Calculated properties

At the PBEsol level, monoclinic Pd8Fe2Sb [C2/m, No. 12] (remark: without LO-TO splitting) shows a highest-frequency Γ mode without LO–TO splitting of 228 cm^-1.

According to HSE06, neutral interstitial O in alpha-ZrBaP2O8 [C2/m, No. 12] (36-atom cell, μi = μi(pure element)) has a ΔEf of 1.9 eV.

According to r²SCAN, the (001) face of cubic PtCaSi [P213, No. 198] (9.5 Å thick layer) has a workfunction of 3.8 eV.

According to PBEsol+SOC, tetragonal NiCsC2N2Br [I4/mmm, No. 139] has a largest atomic spin magnetic moment of 1.434 μ_B and a maximum magnitude of the site-projected orbital moment of 0.108 μ_B.

According to r²SCAN, orthorhombic Co4Ir2Fe [Amm2, No. 38] has a formation energy of 0.0 eV per atom.

According to PBEsol, trigonal RhMgRbCl6 [P312, No. 149] has a bulk modulus B of 20 GPa.

According to r²SCAN, a Ba-for-K substitution in monoclinic GaKH [C2/m, No. 12] (sublattice concentration 1/24) (remark: doubtful) has a ΔE_sub of -0.5 eV.

At the PBEsol level, the (110) surface of CaMgGa2 [Fm-3m] (7.3 Å film) shows a surface formation energy of 0.8 J/m^2.

According to HSE06, the (0001) face of hexagonal InCu3 [P63/mmc, No. 194] (10.7 Å thick layer) has a workfunction of 4.6 eV.

At the HSE06 level, the neutral B interstitial in monoclinic Nb2Hf2CN3 [P2/m, No. 10] (supercell size: 32 atoms) shows a density of states N(E) averaged over approximately EF ± 0.4 eV of 0.243 states/eV per atom.

At the r²SCAN level, a S-for-P substitution (site 3 of 7) in orthorhombic Al2GaIn4P7 [Imm2, No. 44] (sublattice concentration 1/14) shows a unit cell dimension a of 4.077 Å, a lattice parameter b of 4.038 Å, a c-axis length of 39.93 Å, an average bond length at the dopant site (4 nearest neighbors) of 2.540 Å and a relative change in volume per atom of 0.555 %.

At the SCAN+rVV10 level, a (110)-oriented slab of AlCuCoIr (≈8-Å-thick layer) shows a workfunction of 4.9 eV.

At the r²SCAN level, ScHf2NiCu2Al3 [Amm2] shows a formation energy of -0.5 eV per atom.

At the HSE06 level, the (101) face of tetragonal IrHf4As [P4/mcc, No. 124] (8.4 Å thick layer) shows a density of states N(E) averaged over approximately EF ± 0.2 eV of 0.609 states/eV per atom.

According to PBEsol, the (110) face of fergusonite lanthanum niobate [C2/c, No. 15] (4.9 Å thick layer) has a valence band maximum below the vacuum level of 7.0 eV.

At the vdW-DF2 level, a two-dimensional structure of monoclinic AsSe2 [C2/m, No. 12] (3 layers thick) shows an electron affinity of 4.6 eV.